Computed values

formula; case; method; remark; segregation energy from layer 9 to the surface layer, negative if favorable [eV]
adsorbate-free Ge(001)-(2×1); neutral Te atom on Ge's site, 1.28 nm² surface cell; r2SCAN+rVV10; "this method missed its lab check; includes a rearrangement of the surface; may include the trapping of the dopant's carrier"; -3.27